First-principles data

wurtzite AlN doped with 33.3% Y on the cation sites, (0001) epitaxial film, -1% biaxial strain, alloy modeled by one Al32Y16N48 SQS
functional: DFT (r2SCAN)
remark: not checked against measurements
static permittivity perpendicular to c (at fixed strain): 10.33
static permittivity along c (at fixed strain): 13.24